First-principles data

crystal	system	functional	remark	result
the reaction CH2CO* → CH2* + CO* on Al/Ru-terminated RuAl(110)	-	RPBE//rev-vdW-DF2	not checked against measurements	energy of reaction with all species adsorbed separately -0.87 eV
bare Ir(111) surface	reaction WCl4* → WCl3* + Cl* (further dissociation; following WCl5 → WCl4* + Cl*; the grafted W is bonded to four Ir of the surface), in-plane supercell area 1.02 nm²	rev-vdW-DF2//r²SCAN+rVV10	not checked against measurements	ΔE_rxn -0.09 eV; ΔE to the best-site product found -0.14 eV
CHC* dissociation into CH* and C* on the Al-terminated Ni2Al3(10-11) surface	-	rev-vdW-DF2	not checked against measurements	energy of reaction with all species adsorbed separately -1.52 eV
cyclo[C(CHCH2)CCCHCH](ads) → cyclo[C(CHCH)CCCHCH](ads) + H(ads) over Al-terminated NiAl (100)	-	rev-vdW-DF2	not checked against measurements	energy of reaction with all species adsorbed separately -0.18 eV
Ge(111) surface with each topmost Ge atom bonded to one H atom	etch step (*Ge)GeF3 + HF(g) + HF(g) → *GeH + GeF4(g) + HF(g) (HF breaking the last Ge-Ge back bond, with a second HF as the proton's relay; once the site has reacted with 2 HF), A_cell = 1.25 nm²	rev-vdW-DF2//r²SCAN+rVV10	not checked against measurements; may include the relief of strain in an etched pit; other bonds change too; the product probably lies well above its usual form	energy of reaction for infinitely separated reactants and products 1.23 eV
CH3OH* → CH2OH* + H* step on ruthenium(0001) carrying 1.9 preadsorbed 1,3-cyclohexadiene (chd) molecules per nm²	1.59 nm² cell, chd: 1,3-cyclohexadiene	r²SCAN+rVV10//rev-vdW-DF2	not checked against measurements	energy of reaction with all species adsorbed separately -0.34 eV
the reaction CH3CH2CH2C* → CH3CH2CHC* + H* on Ni/Si-terminated NiSi(010) (axes b < a < c)	-	RPBE//rev-vdW-DF2	not checked against measurements	energy of reaction with all species adsorbed separately -0.06 eV
Mo(CH3NCH2)* dissociation to Mo* + CH3NCH2* over Si-terminated Mo5Si3(110)	-	RPBE//rev-vdW-DF2	this method puts whole depositions too far uphill	energy of reaction with all species adsorbed separately 0.03 eV
the reaction CH3N(CH2)CH2CH2N* → CH2N(CH2)CH2CH2N* + H* on Co/Si-terminated CoSi2(110)	-	rev-vdW-DF2	not checked against measurements	energy of reaction with all species adsorbed separately 0.31 eV
elementary step Pt(C2H5)F5* + H* → PtF5* + C2H6* on Pt(111)	-	optB88-vdW//rev-vdW-DF2	this method puts whole depositions too far uphill	energy of reaction with all species adsorbed separately 0.29 eV
decomposition of surface-bound SiH2Br2 to surface-bound SiHBr2 and hydrogen adatom on W(110)	-	r²SCAN+rVV10//rev-vdW-DF2	not checked against measurements	energy of reaction with all species adsorbed separately -0.30 eV
the reaction HCOOH* → CHOH* + O* on Rh(211) precovered with 1.7 (EtCp) per nm²	1.78 nm² cell	rev-vdW-DF2	not checked against measurements	energy of reaction with all species adsorbed separately -0.35 eV
CH3OH* + I* → CH3O* + HI* over Mo(321) at an I precoverage of 5.4 per nm²	slab cell with a surface area of 1.11 nm²	r²SCAN+rVV10//rev-vdW-DF2	not checked against measurements	energy of reaction with all species adsorbed separately 0.39 eV
the reaction Al(CH3CH(CH2)CH3)(Me-amd)* → Al(Me-amd)* + CH3CH(CH2)CH3* on Al/Cu-terminated θ-CuAl2(101)	Me-amd: N,N'-dimethylacetamidinate	optB88-vdW//rev-vdW-DF2	this method puts whole depositions too far uphill	energy of reaction with all species adsorbed separately 0.26 eV
reaction Al(hfac)Cl2* → Al(hfac)Cl* + Cl* on Al/Cu-terminated η2-CuAl(001) (axes b < c < a)	hfac: hexafluoroacetylacetonate	optB88-vdW//rev-vdW-DF2	this method puts whole depositions too far uphill	energy of reaction with all species adsorbed separately -0.29 eV
SrTiO3 (amorphous)	reaction Sr-O + HCl → Sr-Cl + H-O of one molecule with one Sr-O bond, for one 2.48 Å bond chosen for a low-energy transition state, attacked Sr bonded to 7 O, leaving O bonded to 1 Ti and 3 Sr at 96°, 98° and 156° to that bond	r²SCAN on r²SCAN+rVV10 geometries	the same calculation in r2SCAN+rVV10 missed its lab check on reaction energies; a learned potential made the glass; other bonds change too; the search is unsure in glasses with a metal; the molecule falls apart with no barrier; the attacked bond doesn't fully break	reaction energy relative to the gas-phase molecule and the pristine glass (negative = exothermic) -1.56 eV
otherwise adsorbate-free Si(111)-2×2 with adatoms	reaction F* + H* → HF(g) (recombinative desorption) at an adatom and the nearest rest atom (Si-F and Si-H), in-plane supercell area 1.54 nm²	r²SCAN+rVV10	not checked against measurements	E_rxn to fully separated products 2.97 eV; ΔE_rxn (adsorbed products, before desorption) 2.57 eV; ΔE_des of the gaseous product 0.40 eV
SiFI* → SiI* + F* on the Mo/Si-terminated (110) surface of tetragonal MoSi2	-	optB88-vdW//rev-vdW-DF2	not checked against measurements	energy of reaction with all species adsorbed separately 0.20 eV
otherwise adsorbate-free Ge(001)-(2×1)	reaction I* + H* → HI(g) (recombinative desorption) at the two atoms of one dimer (Ge-I and Sn-H), in-plane supercell area 2.56 nm²	rev-vdW-DF2//r²SCAN+rVV10	not checked against measurements	E_rxn to fully separated products 1.54 eV; ΔE_rxn (adsorbed products, before desorption) 1.11 eV; ΔE_des of the gaseous product 0.43 eV
SiCl2N(CH3)2(ads) → N(CH3)2(ads) + SiCl2(ads) on ScSi(010) (Sc/Si termination, cell axes c < a < b)	-	optB88-vdW//rev-vdW-DF2	not checked against measurements	energy of reaction with all species adsorbed separately -0.21 eV
elementary step SiH3CH3(ads) → SiH2CH3(ads) + H(ads) on CH2CHCH2-precovered (2.9 nm⁻²) δ-Ni2Si(100) with Ni termination, indexed in the b < a < c setting	slab cell with a surface area of 1.05 nm²	optB88-vdW//rev-vdW-DF2	not checked against measurements; the layer rearranges into a higher form than its reference, and a lower one may exist	energy of reaction with all species adsorbed separately -0.05 eV
fragmentation of surface-bound Al(CH3)3 into Al(CH3)2 and CH3 adsorbates on Al-terminated Al3Ta(110) after preadsorption of 17.9 × 10¹⁴ Ta atoms/cm²	slab cell with a surface area of 1.4 nm²	rev-vdW-DF2	this method puts whole depositions too far uphill; an adsorbed state may be short-lived; it may split as it lands	energy of reaction with all species adsorbed separately -0.87 eV
HfAl2O5 (amorphous)	reaction Hf-O + NH3 → Hf-NH2 + H-O of one molecule with one Hf-O bond, one representative scissile bond (2 Å), attacked Hf centre bound to 7 O, leaving-group O bound to 1 Al and 2 Hf at 103° and 121° to the scissile bond	r²SCAN+rVV10	this method missed its lab check on reaction energies; a learned potential made the glass; other bonds change too; the search is unsure in glasses with a metal; the attacked bond doesn't fully break	reaction energy relative to the gas-phase molecule and the pristine glass (negative = exothermic) 1.56 eV
SiOₓ (amorphous, x = 1.5, cell formula Si44O66)	reaction Si-O + NH3 → Si-NH2 + H-O of one molecule with one Si-O bond, one typical site, bond length 1.62 Å, attacked Si bound to 3 O and 1 Si, leaving O bound to 2 Si with a bond angle of 150°	r²SCAN+rVV10	this method missed its lab check on reaction energies; the glass is a bond-switching model; other bonds change too	reaction energy relative to the gas-phase molecule and the pristine glass (negative = exothermic) 1.14 eV